First-principles data

Ti2NdNaO6 (P-1); r²SCAN; static dielectric constant 245.7; vs experimental value: Nd0.5Na0.5TiO3 (alloy, Pnma): static permittivity 98 (ceramic, microwave frequency)